We ran HSE06 on Mg substituting for In in Zr6AgIn in Pm-3 (1 in 4) and found that its substitution energy is 1.61 eV.

When the ZnSiO3(100) surface in Pnma, no. 62 (slab thickness = 9.8 Å) is calculated with PBEsol+D3(BJ), the calculated bandgap is 2.60 eV.